- BaSrBiI in R3m: HISS Debye temperature Θ_D from the average sound velocity 141.7 K
- Al5P3Sb2 in R3m: DFT (PBEsol) Debye temperature Θ_D from the average sound velocity 386.4 K
- In2YNaCl6 in R3: HSE06 hybrid DFT Debye temperature Θ_D from the average sound velocity 152.2 K
- NbNiTe in P3m1: rVV10 Debye temperature Θ_D from the average sound velocity 219.6 K
- BeZn3STe3 in R3m: DFT (PBEsol) Debye temperature Θ_D from the average sound velocity 267.8 K
- ZnCuAg2 in P4mm: DFT (PBEsol) Debye temperature Θ_D from the average sound velocity 253.1 K
- LiAgGa2S4 in I-4: DFT (PBEsol) Debye temperature Θ_D from the average sound velocity 292.5 K
- PtW in P4/nmm: DFT (PBEsol) Debye temperature Θ_D from the average sound velocity 300.3 K
- Hg4SSe3 in Pm: Stillinger-Weber (force field) Debye temperature Θ_D from the average sound velocity 174.1 K
- Na2GeCl4 in Cmmm: DFT (PBEsol) Debye temperature Θ_D from the average sound velocity 228.2 K
- FeV5 in Cmmm: DFT (PBEsol) Debye temperature Θ_D from the average sound velocity 414.6 K
- WNb5 in C2/m: DFT (PBEsol) Debye temperature Θ_D from the average sound velocity 240.7 K
- AlCo2Sc2 in Immm: DFT (PBEsol) Debye temperature Θ_D from the average sound velocity 386.4 K
- Pb2Ge7Si in Imm2: PET-OMAD-S (machine-learned potential) Debye temperature Θ_D from the average sound velocity 233.2 K
- HfMnF6 in P-1: PET-OMat-S (machine-learned potential) Debye temperature Θ_D from the average sound velocity 324.9 K
- Al3LiAs2Se2 in P-4m2: DFT (PBEsol) Debye temperature Θ_D from the average sound velocity 308.3 K
- Al3BP4 in P-4m2: r2SCAN meta-GGA Debye temperature Θ_D from the average sound velocity 628.5 K
- GeSnO4 in Cmmm: DFT (PBEsol) Debye temperature Θ_D from the average sound velocity 601.9 K
- PdLaSi in P-6m2: HISS+SOC Debye temperature Θ_D from the average sound velocity 235.7 K
- Al5P4Sb in Cm: MACE-MPA-0 (machine-learned potential) Debye temperature Θ_D from the average sound velocity 444.6 K
- Ni3V2O8 in P-1: DFT (PBEsol) Debye temperature Θ_D from the average sound velocity 395.0 K
- NiIrBa2O6 in Fm-3m: r2SCAN meta-GGA Debye temperature Θ_D from the average sound velocity 436.4 K
- CdPbSrO2Br2 in Cm: DFT (PBEsol) Debye temperature Θ_D from the average sound velocity 196.3 K
- Sn2TlPtBa in Imm2: DFT (PBEsol) Debye temperature Θ_D from the average sound velocity 173.1 K